DFT results

At the ωB97M-V/SMD//B3LYP-D4 level, aqueous Si-O scission with HF as the etching species (Si(OH)2F-OSiH3 cluster for SiO2) (4 further explicit waters, etchant at 1 mol/L, associative path) (remark: this method missed its lab check) shows an electronic energy of the reactant complex relative to the separated reactants of -47.7 kJ/mol, an electronic energy of the first transition state relative to the separated reactants (Si-F forms) of -31.8 kJ/mol, an electronic energy of the first intermediate relative to the separated reactants (adduct) of -60.6 kJ/mol, an electronic energy of the second transition state relative to the separated reactants (H transfer) of -32.3 kJ/mol, an electronic energy of the second intermediate relative to the separated reactants (adduct) of -40.3 kJ/mol and an electronic energy of the third transition state relative to the separated reactants (Si-O breaks) of -36.9 kJ/mol.

According to PBE0-D3(BJ)/SMD//B3LYP-D4, the aqueous cleavage of the Si-N bond of SiH3-NHSiH3 (a cluster model of hydrogen-rich nitride or polysilazane) by H3PO4 (3 further explicit waters, etchant at 1 mol/L, associative path) (remark: this method missed its lab check; rough, as its top isn't a saddle; ωB97M-V's Si-N barriers are far below those from measured etch rates) has a Gibbs energy barrier at 25 °C (largest rise from the reactants or any minimum reached first) of 53.1 kJ/mol and a log10 of the Eyring rate per bond in s⁻¹ (25 °C, 1 mol/L of etchant) of 3.5.